- hydroxylated α-Al2O3(0001), with 15.3 bridging OH per nm², band of the skeletal bend at Al bonded to six O (mixed with the Hf-O stretch of O bonded to two Al and Hf; Al-O stretch of O bonded to two Al and Hf; one mode per cell) at the reacting site before the step O-H* + O-HfCl3* → (O)2HfCl2* + HCl (earlier: HfCl4 binds at O-H and loses Cl as HCl), 1.4 nm² cell: rev-vdW-DF2 (remark: not checked against measurements) IR intensity per cell with the field normal to the surface 95 km/mol